[PBEsol ΔSCF on r²SCAN geometries] cubic Y2O3 in Ia-3, interstitial H, charge +1, atom: Y with 6 O at 2.22 to 2.36 Å and 1 H at 2.32 Å, 2.3 Å from the defect (remark: such values missed their lab check, which had only other elements): Y 3d XPS chemical shift vs. the equivalent site in the defect-free crystal = 0.29 eV, Y 3d BE shift referenced to the mean over Y sites in the pristine host = 0.26 eV